cubic Fe3In (Fm-3m) | r²SCAN | magnetization M 2.0 Bohr magnetons per atom
monoclinic V10Fe (C2/m) | PBEsol | DOS near EF (about ±0.4 eV) 1.290 states/eV per atom
monoclinic C6H5N3OS (P21), under 4 GPa | ωB97X | theoretical smallest valence-to-conduction band gap at the same k-point 8.193 eV
monoclinic Pd4InGa5 (Cm) | SOGGA | E_f -0.6 eV per atom
ZnGa2SnO6 (R3) | HSE06 | onset of the high-absorption region (α ≥ 10/μm) 5.217 eV | reflectivity R(λ = 589 nm) 9.665 % | refractive index at a wavelength of 589 nm 1.902 | extinction coefficient at 589 nm 0.000 | refractive index at a wavelength of 193 nm 2.134 | extinction coefficient at 193 nm 0.276
ScIn3S6 (R-3) | PET-OMat-S (machine-learned potential) | volume per atom 22 Å³ per atom
tetragonal Cu3SbTe4 (I-42m) | optB88-vdW | theoretical energy gap 0.0 eV
trigonal CTi2 (P-3m1) | PBEsol | bulk modulus K 141 GPa
orthorhombic Si5Ge4Sn (Imm2), +2.4% [001] uniaxial strain | HSE06 | volume per atom 23 Å³ per atom
trigonal Ni5Al3 (P3m1), ferromagnetic | HSE06 | magnetization M 0.3 Bohr magnetons per atom
orthorhombic YWO4 (Cmmm) | MACE-MPA-0 (machine-learned potential) | bulk modulus K 169 GPa
tetragonal CaScAl6 (P4/mmm) | PET-OMat-S (machine-learned potential) | C44 50.59 GPa | ν (Hill average) 0.199 | longitudinal sound velocity vl (polycrystalline) 6.966 km/s | transverse sound velocity vt of the polycrystalline aggregate 4.270 km/s | Debye temperature ΘD from the average sound velocity 530.3 K